Simulation summary

* amorphous oxide with a metal composition of In:Ga:Zn = 1:3:2, metal with a share of the trapped electrons at an O vacancy holding one H (charge -1; with two electrons trapped on metals): r2SCAN ΔSCF (remark: not checked against measurements; a learned potential made the glass; without the cell's charged background, about 0.2 eV higher per unit of positive charge; most sites may ionize in a larger cell; some sites include a lasting rearrangement of the glass; most sites are probably less stable than at charge +1) mean shift in Zn 2p core-electron binding energy (ΔCEBE) across 5 sites where the atom is zinc, measured from that element's average in the defect-free film -0.22 eV, Zn 2p CLS (min. of 5 Zn sites, site BE minus average Zn BE in the defect-free film) -0.83 eV, XPS binding-energy shift of Zn 2p from the zinc average in the defect-free film (highest value among 5 sites where the probed atom is Zn) 0.38 eV
* a-In-Zn-O (cation ratio In:Zn = 1:1), O atom (bonded to 4 In; 3.62 Å from the defect) at an O vacancy (charge 0; the missing O was bonded to 3 In and 1 Zn; nearest metals Zn at 1.8 Å, In at 2.0 Å, In at 2.5 Å, In at 2.7 Å and Zn at 2.8 Å): HSE06 on r2SCAN geometries (remark: such values missed their lab check; a learned potential made the glass; the sign means little, as η is near 1) ¹⁷O C_Q -1.51 MHz
* the gas-phase ion-pair formation e⁻ + AlH3(PMe3) → AlH2(PMe3)⁺ + H⁻ + e⁻: PBE0-D3(BJ)//ωB97X-D3(BJ) (remark: not checked against measurements) 0 K thermochemical limit for the reaction 8.14 eV
* h-BN-like Al0.67Sc0.33N with 16.7% Gd substitution on the cation sublattice, layers constrained to be planar, cell and ions relaxed to zero stress, single Al24Sc16Gd8N48 SQS cell: HSE06 on r2SCAN+rVV10 geometries (remark: not checked against measurements; 4f levels left out) ΔEv relative to wurtzite (anion alignment) 1.11 eV, CBM relative to wurtzite CBM (aligned at the anions) -0.78 eV
* reaction RhI(CO)3(g) + e⁻ → RhI(CO)2(g) + CO⁺(g) + 2e⁻: ωB97M-V//ωB97X-D3(BJ) (remark: not checked against measurements) 0 K thermochemical limit for the reaction 15.61 eV
* monoclinic ZrO2(-111), hydroxylated (4.5 bridging OH per nm²), H2O adsorbed on a full inhibitor layer of aniline (bound by aniline + OH* → C6H6N* + H2O; 2.3 per nm²), 1.33 nm² surface unit cell: r2SCAN+rVV10 shortest distance from the molecule's O to the surface's Zr 2.33 angstrom, shortest distance from the molecule's O to the surface's H 2.11 angstrom, shortest distance from the molecule's H to the surface's O 2.19 angstrom, Bader charge of the adsorbate 0.01 e
* single Ti atom on freestanding 1H-MoSe2 monolayer with two adjacent Se column vacancies (four Se atoms missing), at its energetically most favourable site: r2SCAN+rVV10 out-of-plane distance from the centre plane of the sheet 1.64 angstrom, Bader charge on the Ti atom 1.27 e, local magnetic moment on the Ti atom from Hirshfeld partitioning 0.81 Bohr magnetons, total magnetization 2 Bohr magnetons, shortest titanium–molybdenum distance 2.50 angstrom, shortest titanium–selenium distance 2.51 angstrom
* the reaction Rh(acac)3* → Rh(CH3C(O)CHC(CH2)O)(acac)2* + H* on Si-terminated MnP-type RhSi(011) (axes b < a < c), acac: acetylacetonate: rev-vdW-DF2 (remark: this method puts whole depositions too far uphill) ΔE of reaction with adsorbates at infinite separation -2.00 eV
* complexation equilibrium [Zn(H2O)6]²⁺ + C4H4NO2⁻ ⇌ [Zn(C4H4NO2)(H2O)5]⁺ + H2O in water, ligand, in any protonation state: succinimidate: DLPNO-CCSD(T)/CBS//B3LYP-D4 plus ωB97M-V/SMD solvation with no outer waters (remark: the same calculation in ωB97M-V/SMD missed its lab check; the method's mean absolute error on like measurements is 9.5 log units) log₁₀ K_bind (25 °C) 9.3
* the gas-phase dissociative ionization e⁻ + CoH(CO)4 → Co(CO)4⁺ + H + 2 e⁻: ωB97M-V//ωB97X-D3(BJ) (remark: not checked against measurements; far from the other functionals; the double hybrid and the other functionals disagree; a ground state's spin is unsure) 0 K thermochemical limit for the reaction 9.51 eV
* wurtzite aluminum nitride (P6_3mc), Ge_Al-N_i associate, charge state 0: r2SCAN ⟨q_Bader⟩ over 3 Al atoms at 3.2 Å from the defect centre 2.41 e, ⟨q_Bader⟩ over 2 N atoms at 3.2 Å from the defect centre -2.40 e, ⟨q_Bader⟩ over 2 Al atoms at 3.7 Å from the defect centre 2.41 e, ⟨q_Bader⟩ over 2 N atoms at 4.4 Å from the defect centre -2.41 e
* a single Rh adatom on one layer of pseudomorphic Cu on Rh(111): PBEsol (remark: the added element's arrangement is assumed) shortest interatomic distance to Cu at the equilibrium adsorption site (lowest in energy) 2.36 angstrom, vertical distance above the outermost atom of the clean surface, at the minimum-energy site 1.62 angstrom, net Bader charge at the lowest-energy adsorption site -0.21 e, absolute Hirshfeld spin moment of the adatom at its most stable site 0.25 Bohr magnetons, hcp-site energy referenced to the fcc site 0.101 eV
* individual ruthenium atom adsorbed on Si(111) whose outermost atoms are each terminated by one hydrogen atom, not restricted to non-reactive adsorption: PBEsol (remark: the same calculation in r2SCAN+rVV10 missed its lab check; it reacts with the surface, and a lower structure may well be missing) −E_ads, relative to the free atom (positive for stable adsorption) 5.72 eV
* RuCpEt(CO)2 adsorbed on bare TiN(100), coverage 0.86 per nm², intact: r2SCAN+rVV10 shortest bond length between an C atom of the adsorbate and an Ti atom of the surface 2.24 angstrom, shortest bond length between an O atom of the adsorbate and an Ti atom of the surface 2.13 angstrom, maximum change in C–O bond length upon adsorption 0.079 angstrom, maximum change in Ru–C bond length upon adsorption 0.032 angstrom, largest change in carbon-carbon bond length on adsorption -0.013 angstrom
* amorphous oxide with a metal composition of In:Ga:Zn = 1:1:2, Ga atom (bonded to 4 O at 1.83 to 1.89 Å) (the higher in coupling of 2 such), quenched sample no. 4, free of defects: r2SCAN with semicore states (remark: such values missed their lab check; a learned potential made the glass) ⁷¹Ga quadrupolar coupling constant C_Q 15.3 MHz
* phosphosilicate glass with one P to eight Si (modelled as Si32P4O74), reaction P-O + NH3 → P-NH2 + H-O of one molecule with one P-O bond, at one 1.55 Å bond picked as typical, with the attacked P bonded to 4 O, and the leaving O to 1 P and 1 Si at an angle of 147° to the bond: transition-state theory on r2SCAN+rVV10 (remark: not checked against measurements; the glass is a bond-switching model; no tunnelling or back reaction) log10(A/s⁻¹) at 900 °C (ZPE term included in A) 11.5
* tBuNHNH2 adsorbed on α-cristobalite SiO2(101) with 4.9 single silanols per nm², adsorbed without dissociation, 0.61/nm²: r2SCAN+rVV10 E_def(surface) 0.33 eV, distortion energy of the adsorbate, E_dist,ads 0.07 eV, E_int between the deformed adsorbate and surface -1.46 eV, dispersion component of the adsorption energy from the nonlocal correlation functional -0.23 eV
* O vacancy occupied by two H in amorphous In-Ga oxide with In:Ga = 1:1, average over sites: HISS + transition-state theory with r2SCAN prefactors (remark: a learned potential made the glass; not checked against measurements; a larger cell would probably lower r2SCAN's barrier at some sites) common logarithm of the lowest-barrier rate per second for two H on metal sites combining into H2, q = 0, 100 °C -9.3, common logarithm of the lowest-barrier rate per second for two H on metal sites combining into H2, q = 0, 250 °C -2.8, common logarithm of the lowest-barrier rate per second for two H on metal sites combining into H2, q = 0, 400 °C 0.9
* adsorbed layer of I atoms on Ni/Si-terminated NiSi(111), 1.16 nm² surface supercell: r2SCAN+rVV10//rev-vdW-DF2 (remark: not checked against measurements) mean formation energy per adsorbate at 0.9 per nm², against I2(g) -1.87 eV, mean formation energy per adsorbate at 1.7 per nm², against I2(g) -1.88 eV, mean formation energy per adsorbate at 2.6 per nm², against I2(g) -1.88 eV, mean formation energy per adsorbate at 3.5 per nm², against I2(g) -1.73 eV, mean formation energy per adsorbate at 4.3 per nm², against I2(g) -1.65 eV, mean formation energy per adsorbate at 5.2 per nm², against I2(g) -1.58 eV
* initially bare diamond(100), with symmetric dimers (2×1), after adsorbing 4.0 H per nm², 1.01 nm² cell: HSE06//r2SCAN+rVV10 (remark: r2SCAN+rVV10 missed its lab check on level shifts; r2SCAN+rVV10's magnetism here may be an artefact) vacuum level offset between the modified and unmodified surfaces (modified minus unmodified), referenced to the bulk-like region of the slab -0.77 eV
* bond scission of adsorbed AlHF2 that gives AlHF* and F* on molybdenum (110): harmonic transition-state theory on r2SCAN+rVV10//rev-vdW-DF2 (remark: the same calculation in rev-vdW-DF2 missed its lab check on barriers) log10 kb (s⁻¹ per site, unit coverages) at 300 °C 12.1, log₁₀ of the surface reaction probability per collision from the gas phase at 300 °C 0.0
* gas-phase reaction MoH2Cp2 + SiCl(OSiH3)3 → MoH2CpCl + Si(OSiH3)3(cyclo[CHCHCHCHCH]), second reactant: a molecular model of a chloride; surface modeled: silica: transition-state theory with Eckart tunneling on PBE0-D3(BJ)//ωB97X-D3(BJ) (remark: not checked against measurements) log10 of the bimolecular rate constant in cm³/(molecule·s) at 100 °C (high-pressure limit) -43.9, log10 of the bimolecular rate constant in cm³/(molecule·s) at 200 °C (high-pressure limit) -38.3, log10 of the bimolecular rate constant in cm³/(molecule·s) at 300 °C (high-pressure limit) -34.7, log10 of the bimolecular rate constant in cm³/(molecule·s) at 400 °C (high-pressure limit) -32.1
* a-In-Zn-O (cation ratio In:Zn = 1:5), Zn atom (bonded to 4 O; 3.77 Å from the defect) at an O vacancy (charge +2; the missing O was bonded to 4 Zn; nearest metals Zn at 2.1 Å, Zn at 2.5 Å, Zn at 2.6 Å, Zn at 2.7 Å and Zn at 3.7 Å): HSE06 on r2SCAN geometries (remark: such values missed their lab check; a learned potential made the glass; includes a lasting rearrangement of the glass) ⁶⁷Zn C_Q 16.3 MHz
* PF3* dissociation to PF2* + F* on Si-terminated PtSi(011) (cell axes ordered b < a < c): harmonic transition-state theory on optB88-vdW//rev-vdW-DF2 (remark: the same calculation in rev-vdW-DF2 missed its lab check on barriers) log10(kf/s⁻¹) at 200 °C 6.8, log10(kf/s⁻¹) at 300 °C 8.0, log10(kf/s⁻¹) at 400 °C 8.9, log10 kb (s⁻¹ per site, unit coverages) at 300 °C -3.5, log₁₀ of the surface reaction probability per collision from the gas phase at 300 °C -5.3